| formula | symmetry | theory | mass per unit volume [g/cc] | formation energy ΔE_cp relative to the most competing phases [meV per atom] | cohesive energy E_c [eV atom⁻¹] | Fermi-level density of states [per eV per atom] |
|---|---|---|---|---|---|---|
| Ni3GaSnS2 | R-3m | r²SCAN | 6.64 | 70 | 4.11 | 0.59 |
| Ba2N2Cl | C2/c | r2SCAN+rVV10 | 4.85 | -62 | 4.59 | 0.33 |